formula & symmetry & functional & result & experiment \\
\hline
Sr6GaN5 & P63/mcm & DFT-HSE06 & calculated direct gap E$_{g}$^dir 1.18 eV; bandgap calculated with spin–orbit coupling (SOC) 1.18 eV; mass per unit volume 4.43 g/cm³; energy relative to competing phases -1 meV per atom & - \\
triclinic O13 Se5 Y2 & P-1, #2 & DFT-HSE06 & calculated direct gap E$_{g}$^dir 4.46 eV; bandgap calculated with spin–orbit coupling (SOC) 4.45 eV & - \\
tetragonal Ag1 Al3 Sb2 Te2 & P-4m2, #115 & DFT-HSE06 & calculated direct gap E$_{g}$^dir 1.57 eV; bandgap calculated with spin–orbit coupling (SOC) 1.38 eV & - \\
BaSrO2 & R-3m & DFT-HSE06 & calculated direct gap E$_{g}$^dir 3.98 eV & - \\
Cs2SrF4 & I4/mmm & DFT-HSE06 & calculated direct gap E$_{g}$^dir 7.72 eV & - \\
hexagonal B2 Ba1 O7 Sb2 & P6$_{3}$/m, #176 & DFT-HSE06 & calculated direct gap E$_{g}$^dir 3.82 eV; bandgap calculated with spin–orbit coupling (SOC) 3.78 eV & - \\
orthorhombic O7 Sr2 Ta2 & Cmcm, #63 & DFT-HSE06 & calculated direct gap E$_{g}$^dir 4.43 eV & band gap 4.6 eV (powder) \\
orthorhombic In3 O7 V1 & Cmcm, #63 & DFT-HSE06 & calculated direct gap E$_{g}$^dir 2.80 eV; bandgap calculated with spin–orbit coupling (SOC) 2.66 eV & - \\
ZnHfO3 & R3c & DFT-HSE06 & calculated direct gap E$_{g}$^dir 5.34 eV; bandgap calculated with spin–orbit coupling (SOC) 5.33 eV; mass per unit volume 8.36 g/cm³; energy relative to competing phases 73 meV per atom & - \\
cubic Li2 Na1 Sb1 & Fm-3m, #225 & DFT-HSE06 & calculated direct gap E$_{g}$^dir 2.47 eV; bandgap calculated with spin–orbit coupling (SOC) 1.02 eV & - \\
Ca2Bi2Se5 & P-3m1 & HSE06+D3 & calculated direct gap E$_{g}$^dir 1.28 eV; bandgap calculated with spin–orbit coupling (SOC) 0.49 eV; mass per unit volume 6.25 g/cm³; energy relative to competing phases 17 meV per atom & - \\
NaBi5Ta4O18 & Cm & DFT-HSE06 & calculated direct gap E$_{g}$^dir 4.31 eV & - \\